In-Ga-Zn oxide (amorphous, 4:1:1 metal atomic ratio), In atom (bonded to 5 O; 3.11 Å from the defect) at an O vacancy holding two H (charge +2; as one H on metal and a hydroxyl; the missing O was bonded to 3 In; nearest metals In at 2.1 Å, In at 2.1 Å, In at 2.2 Å, In at 3.0 Å and In at 3.5 Å); r²SCAN (remark: not checked against measurements; a learned potential made the glass; the structure isn't a minimum in HSE06; without the cell's charged background, about 0.2 eV higher per unit of positive charge; with the core hole its sign may differ); In 1s binding energy shift in the initial-state approximation, relative to the In mean in the pristine film 0.59 eV; In 1s binding energy shift in the initial-state approximation, relative to the same atom without the defect 0.16 eV
InAl3As4 (space group P-43m), carbon substitutional on indium, ordered alloy; HSE06 (remark: this method missed its lab check); upper limit of the stable charge-state range 1 e; lower end of the stable charge-state range -1 e
monoclinic HfO2 (space group P21/c), Nb on Hf's site next to Si on Hf's site, charge +1; r²SCAN (remark: such values missed their lab check); initial-state shift in O 1s core-electron binding energy (ΔCEBE) from its perfect-crystal value, for a single atom 1.5 Å from the defect center 0.10 eV; initial-state shift in O 1s core-electron binding energy (ΔCEBE) from its perfect-crystal value, for a single atom 1.6 Å from the defect center -0.20 eV; initial-state shift in O 1s core-electron binding energy (ΔCEBE) from its perfect-crystal value, for a single atom 2.0 Å from the defect center 0.73 eV; initial-state O 1s core-level binding-energy shift relative to the perfect crystal (single atom 2.4 Å from the defect center, lower value of the 2 inequivalent sites at that distance) 0.45 eV; initial-state O 1s core-level shift (CLS, binding-energy scale) from pristine bulk for one atom in the shell 2.4 Å from the defect center, higher in value of the shell's 2 site classes 0.83 eV; initial-state shift in O 1s core-electron binding energy (ΔCEBE) from its perfect-crystal value, for a single atom 2.7 Å from the defect center 0.31 eV
zero-bias junction of w-Ga0.67Sc0.33N(0001) with Al-terminated NiAl(001) on both sides, single-domain ordered alloy film of 8 cation planes, less abundant cation in zigzag chains, atomically sharp contacts to CsCl-type NiAl strained to the film; PBEsol with a finer k-mesh on r²SCAN+rVV10 geometries (remark: the same calculation in r2SCAN+rVV10 missed its lab check; includes any change in the interface's bonding); n-type SBH difference between polarization states (away from minus toward the electrode) -0.90 eV
a shorted capacitor of wurtzite Al0.86Sc0.14N (0001) between MoSi2(110) electrodes, 8 cation planes thick, ordered alloy with zigzag chains of the rarer cation, tetragonal MoSi2 strained to fit the film, abrupt single-domain model; TASK on r²SCAN+rVV10 geometries (remark: the same calculation in HSE06 missed its lab check; the electrode is strained by up to 7.5%; an electrode reconstructed); φ_Bn at the interface where P points from the electrode into the film 2.19 eV; electron injection barrier at the electrode to which the polarization points 2.48 eV; φ_Bp at the interface where P points from the electrode into the film 2.45 eV; φ_Bp at the interface where P points from the film into the electrode 2.16 eV
In-Ga-Zn oxide (amorphous, 1:3:6 metal atomic ratio), Ga atom (with a share of the trapped electrons; neighbours O at 1.88, 1.91 and 1.92 Å; nearest metal Zn at 2.56 Å; 1.56 Å from the defect) at an O vacancy (charge 0; the missing O was bonded to 1 Ga and 3 Zn; nearest metals Zn at 1.4 Å, Ga at 1.6 Å, Zn at 2.4 Å, Zn at 2.6 Å and Zn at 3.3 Å); LAK on r²SCAN geometries (remark: such values missed their lab check; a learned potential made the glass; includes a lasting rearrangement of the glass); ⁷¹Ga quadrupolar coupling constant C_Q -20.3 MHz; η_Q 0.27
Ni/Ru(0001) (single adatom, 1.5% biaxial tensile strain); GGA-PBEsol (remark: not checked against measurements); activation energy for adatom hopping along the easiest direction 0.331 eV
atomic N adsorbed on bare Ni(100), coverage 1.04 per nm²; RPBE (remark: the same calculation in r2SCAN+rVV10 missed its lab check); adsorbate binding energy E_b (more negative = stronger binding) -5.66 eV; energy of adsorption from half an isolated N2 molecule -0.59 eV
bare amorphous Al2O3, one impact of a neutral 35 eV Ar atom, incident along the normal, aimed at a point 0.1 Å from the highest Al atom, on a line that passes 0.10 Å from Al 0.5 Å below the top and 1.69 Å from O at the top, slab at 0 K, depths below the host's highest atom, negative above it; r²SCAN molecular dynamics (remark: one trajectory, not a mean; a learned potential made the glass); rise in potential energy 1 fs into the simulation -0.03 eV; rise in potential energy 6 fs into the simulation -0.03 eV; rise in potential energy 11 fs into the simulation 0.24 eV; rise in potential energy 16 fs into the simulation 2.47 eV; rise in potential energy 22.3 fs into the simulation 17.67 eV; rise in potential energy 46.6 fs into the simulation 17.01 eV
scission of the Si-N bond of Si(OH)3-NHSi(NH2)3 (a Si3N4 model cluster) by OH⁻ in aqueous solution, 3 added explicit waters, c(etchant) = 1 mol/L, along the associative path; LC-ωPBE-D3(BJ)/SMD//B3LYP-D4 (remark: this method missed its lab check; the change with temperature is unreliable; ωB97M-V's Si-N barriers are far below those from measured etch rates); log10(k_Eyring/s⁻¹) per bond at 80 °C with 1 mol/L etchant 2.6
silylation channel of the gas-phase MoCl4 + Si2Cl6 reaction leading to Mo(SiCl3)Cl3 + SiCl4; r²SCAN-D4//ωB97X-D3(BJ) (remark: not checked against measurements); enthalpy of reaction at 298 K -11.7 kJ/mol
amorphous ternary oxide containing indium and zinc in a mole ratio of 1 to 2, O atom (bonded to 2 In and 2 Zn; 3.01 Å from the defect) at an O vacancy (charge 0; the missing O was bonded to 1 In and 3 Zn; nearest metals Zn at 1.7 Å, Zn at 1.8 Å, In at 2.2 Å, Zn at 2.7 Å and In at 3.0 Å); r²SCAN (remark: not checked against measurements; a learned potential made the glass; it may ionize in a larger cell; includes a lasting rearrangement of the glass; with the core hole its sign may differ); O 1s binding energy shift in the initial-state approximation, relative to the O mean in the pristine film 0.08 eV; O 1s binding energy shift in the initial-state approximation, relative to the same atom without the defect -0.33 eV
COH* dissociation into OH* and C* on the Al-terminated Ni2Al3(10-11) surface; RPBE//rev-vdW-DF2; forward activation barrier from the adsorbed reactant 0.24 eV
β-Si3N4(0001) with 6.0 NH2 and 6.0 NH per nm², C atom (in C6H18N3Zr; bonded to 3 H and N; one of 6 alike) of the adsorbed product of the step N-H* + Zr(NMe2)4 → N-Zr(NMe2)3* + HNMe2, coverage 0.67 per nm²; r²SCAN ΔSCF on r²SCAN+rVV10 geometries (remark: not checked against measurements; the product may have lower forms); shift in C 1s binding energy from C bonded to 3 H and N in gas-phase Zr(NMe2)4 (mean over 8 atoms) -1.72 eV; initial-state part of the C 1s shift (relative to C bonded to 3 H and N in gaseous Zr(NMe2)4, a mean over 8 such atoms) -0.88 eV; core-hole screening (final-state) term of the C 1s binding energy shift w.r.t. C with 3 H and one N neighbors in gas-phase TDMAZ, a mean over 8 such atoms -0.84 eV
amorphous In-Ga-Zn oxide (In:Ga:Zn = 1:3:2), Ga atom (bonded to 4 O; 2.88 Å from the defect) at an O vacancy with one H 2.5 Å away (charge -1; as H on metal; the missing O was bonded to 2 In, 1 Ga and 1 Zn; the metals nearest to the vacant site are In at 1.8 Å, In at 1.9 Å, Ga at 2.3 Å, Zn at 2.5 Å and Zn at 3.7 Å); HSE06 on r²SCAN geometries (remark: such values missed their lab check; a learned potential made the glass; metals trap two of the electrons, and in HSE06 such forms are almost never as stable as charge +1); ⁷¹Ga quadrupolar coupling constant C_Q 11.5 MHz
HNMe2 adsorbed on GaN(10-10), with one NH2 on each top Ga and one H on each top N, adsorbed as the whole molecule, 1.01 per square nanometre; rev-vdW-DF2//r²SCAN+rVV10 (remark: not checked against measurements); adsorbate binding energy E_b (more negative = stronger binding) -0.51 eV